First-principles data

## Si-substituted Al₀.₆₇Sc₀.₃₃N in the zinc blende structure, 18.8% of cation sites, charge-balanced by empty cation sites (6.25% of cation sites), stress-free, Al₂₀Sc₁₆Si₉N₄₈ SQS supercell, one configuration
r²SCAN results
remark: not checked against measurements
lattice constant a: 4.499 Å

## Ca/Hf co-substituted wurtzite GaN with cation-site fractions of 12.5% Ca and 12.5% Hf, stress-free, Ga₃₆Ca₆Hf₆N₄₈ SQS supercell, one configuration
PBEsol results
remark: not checked against measurements
lattice constant a: 3.312 Å
lattice constant c: 5.253 Å